Computed values

Crystal  Symmetry  Functional  K0 [GPa]
manganese gold carbide (Mn2AuC)  R-3m  PET-OMat-S (machine-learned potential)  155